Computed values

When Al on Y's site next to N on O's site in cubic Y2O3 (Ia-3) (charge +2, spin 1/2, on the Y site with 6 O at a mean 2.28 Å, about C1 symmetry, nucleus: N with 1 O at 1.39 Å, 1 Al at 1.92 Å and 1 Y at 2.39 Å, part of the defect and with the most spin) is calculated with r2SCAN on HSE06 geometries (remark: in a test radical the isotropic part was over 25% off the all-electron value), the ¹⁴N isotropic hyperfine coupling constant is 54.5 MHz and the ¹⁴N anisotropic hyperfine constant b (A∥ = a + 2b) is 39.5 MHz.
We ran PBE0-D3(BJ) on r2SCAN+rVV10 geometries on the reaction Se-Se + H2 → Se-H + H-Se of one molecule with one Se-Se bond in As2Se3 (amorphous) (at one 2.37 Å bond picked for a low product, with the attacked Se bonded to 1 Se and 1 As, and the leaving Se to 1 Se and 1 As at an angle of 97° to the bond) (remark: not checked against measurements; a learned potential made the glass) and found that its relative energy ΔE of the reactant complex (free gas + empty glass = 0) is 0.10 eV.
When inward diffusion of N at the Al-terminated Al3Ta(110) surface (the most weakly bound atom of an adsorbed layer of 4.3 N atoms/nm² (3 per cell), with the others left on the surface, from its most stable site up to 2.15 Å deep to that 2.15 to 5 Å deep) is calculated with BEEF-vdW + harmonic transition-state theory on rescaled rev-vdW-DF2 geometries and vibrations (remark: not checked against measurements), the common logarithm of the first-order rate constant (s⁻¹) at 200 °C is -4.5, the common logarithm of the first-order rate constant (s⁻¹) at 300 °C is -1.4 and the common logarithm of the first-order rate constant (s⁻¹) at 400 °C is 0.7.
We ran optB88-vdW//rev-vdW-DF2 on the reaction Mo(C6H6)2* → Mo(cyclo[CCHCHCHCHCH])(C6H6)* + H* on the (321) surface of Mo precovered with 1.2 C6H6 per square nanometre (slab area 1.67 × 10⁻¹⁴ cm² per cell) (remark: the same calculation in rev-vdW-DF2 missed its lab check on clean surfaces' barriers; DFT didn't follow the whole path) and found that its ETS relative to the gas-phase reactant is -3.59 eV.
We ran CCSD(T)//ωB97X-D3(BJ) on the gas-phase dissociative ionization e⁻ + PhPO3H2 → C6H6O3P (SMILES [O]P(=O)(O)c1ccccc1) + H⁺ + 2 e⁻ (parent molecule: phenylphosphonic acid) (remark: not checked against measurements) and found that its 0 K thermochemical threshold energy is 18.51 eV.
When an isolated 0.47 nm thick (112) slab of Al3Hf (#139) (D022-type, 2 atomic planes) is calculated with RPBE on rescaled r2SCAN geometries (remark: not checked against measurements), the energy per atom relative to the bulk crystal at 0 K is 0.561 eV/atom and the effective surface energy γ_eff at 0 K (excess energy per nominal area) is 1.21 J m⁻².
When a single Ti adatom at a densely packed step edge of W(110) is calculated with transition-state theory on r2SCAN+rVV10 (remark: this method missed its lab check on barriers; the slab's magnetism may be an artefact; the prefactor is assumed, and may be tenfold off), the step-edge exchange rate per path for adatom descent at 25 °C is 2e-19 s⁻¹, the step-edge exchange rate per path for adatom descent at 100 °C is 3.8e-13 s⁻¹, the step-edge exchange rate per path for adatom descent at 250 °C is 5.3e-06 s⁻¹ and the step-edge exchange rate per path for adatom descent at 400 °C is 0.049 s⁻¹.
When an O atom (bonded to 1 In and 3 Zn; 2.40 Å from the defect) at an O vacancy with one H 2.4 Å away (charge -1; as H on metal; the missing O was bonded to 1 In and 2 Zn; the metals nearest to the vacant site are Zn at 1.5 Å, Zn at 1.6 Å, In at 2.4 Å, Zn at 2.8 Å and Zn at 2.9 Å) in amorphous phase of In-Ga-Zn-O with 5:1:6 cation stoichiometry is calculated with LAK on r2SCAN geometries (remark: such values missed their lab check; a learned potential made the glass; it may ionize in a larger cell; metals trap two of the electrons, and in HSE06 such forms are almost never as stable as charge +1), the C_Q(¹⁷O) is -1.82 MHz.